Simulation summary

Crystal, Space group, Case, Functional, Remark, Result
cubic ScPdCuSn intermetallic, "F-43m, cubic", -, PET-MAD-S 1.6 (machine-learned potential), -, heat of formation -0.65 eV per atom
MgPd3Cu2 intermetallic, -, "(10-10) thin film, ~7 Å thick ({211} of the parent cubic lattice), outermost Cu replaced by Au", LDA (VWN), -, density of states within about 0.2 eV of the Fermi energy 0.333 states/eV per atom
cubic V4AlSe8 (vanadium aluminum selenide), "F-43m, cubic", "neutral Se interstitial, supercell size: 26 atoms", HSE, -, density of states within about 0.4 eV of the Fermi energy 0.018 states/eV per atom; net spin magnetization integrated over the cell 12 μ_B; largest atomic spin magnetic moment 1.948 μ_B
orthorhombic AsCu3S4, "Pmn21, orthorhombic", "In dopant on a Cu site (site 2 of 2), 1 of 12 replaced", SOGGA, -, density of states within about 0.4 eV of the Fermi energy 0.359 states/eV per atom
hP12-WB2, P63/mmc, "Ni substituting for W, 1 in 16", N12, -, density of states within about 0.4 eV of the Fermi energy 0.275 states/eV per atom
monoclinic Ag3AuK4S8Zr2, "C2, monoclinic", -, HSE, doubtful: it includes the strain energy of another functional's geometry, formation energy referenced to the C222 phases of K2Ag2ZrS4 and K2Au2ZrS4 -0.165 meV per atom
monoclinic beryllium diphosphide (BeP2), "C2/c, monoclinic", "(001) surface, 7.5 Å slab", HISS, -, γ_surf 1.54 J m⁻²
triclinic Sc5Ru intermetallic, "P-1, triclinic", -, GGA-PBEsol, -, V/N 21.2 Å3/atom
triclinic Pt5Cu6 intermetallic, "P1, triclinic", -, r²SCAN, -, density of states within about 0.4 eV of the Fermi energy 0.675 states/eV per atom
orthorhombic Ag2Br2SSr2Te, "Imma, orthorhombic", -, HSE, -, calculated density 5.455 g/cm³; average nearest-neighbour interatomic distance 2.905 Å; unit cell dimension a 6.730 Å; cell length b 6.774 Å; lattice constant c 18.98 Å; average nearest-neighbor distance around Te (CN = 4) 2.939 Å
ZnSbI, Cmcm, "sheet, 2 layers", r2SCAN+rVV10, -, EA 4.09 eV
Mg2Ir5ZnB2, P4/mbm, "neutral B-on-Mg antisite, 40-atom cell, from the pure elements", HSE, doubtful: it includes the strain energy of another functional's geometry, energy of formation 3.29 eV
(110)-oriented FeSi-type AlPd surface, -, 10.3 Å slab, r²SCAN, doubtful, density of states within about 0.2 eV of the Fermi energy 0.408 states/eV per atom
Fe2Co3Pt5, P4/mmm, -, GGA-PBEsol, -, bulk modulus B 243 GPa
(001)-oriented CrB-type manganese monoboride surface, -, 8.8 Å slab, PBEsol+SOC, doubtful: it includes the strain energy of another functional's geometry, γ_surf 3.48 J m⁻²
CGaMo2 MAX phase, -, "Li dopant on a Ga site, 1 of 8 replaced", r²SCAN, -, unit cell dimension a 3.043 Å; lattice constant c 13.18 Å; ⟨d⟩ from the doped site to its 12 NNs 2.925 Å; relative variation of the volume per atom -0.464 %
β-lithium iron phosphate, -, "neutral O monovacancy (3-fold site), 28-site supercell, all Δμ = 0 relative to the elemental phases", GGA-PBEsol, -, energy of formation 4.39 eV
cubic TiAuCu2 intermetallic, "Fm-3m, cubic", -, r²SCAN, -, calculated density 11.09 g/cm³; average nearest-neighbour interatomic distance 2.625 Å; unit cell dimension a 6.063 Å; average nearest-neighbor distance around Ti (CN = 12) 2.761 Å
tetragonal Ta2WSi2 (tantalum tungsten silicide), "P4/mbm, tetragonal", "(100) surface, 13.1 Å slab", optB88-vdW, -, work function φ 4.72 eV
In2Ga6Se7S, P3m1, "neutral Ga-on-In antisite (site 1 of 2), 48-atom cell", HSE06+D3(BJ), -, computed widest DOS gap near the Fermi level E_F 1.577 eV; computed HOMO-LUMO energy gap ΔE_HL 1.577 eV
Co5NiAl2, Amm2, -, GGA-PBEsol, -, V/N 10.9 Å3/atom
triclinic La3Au8Al3 intermetallic, "P-1, triclinic", "neutral Au monovacancy (site 4 of 4), 28-site supercell, all Δμ = 0 relative to the elemental phases", r²SCAN, -, energy of formation 1.41 eV
hexagonal TaAu5 intermetallic, "P-62m, hexagonal", "(10-10) surface, 8.5 Å slab", optB88-vdW, -, work function φ 5.23 eV
Sc2Zn2O5, P-3m1, "(10-10) surface, 8.3 Å film", HSE, -, EA 3.39 eV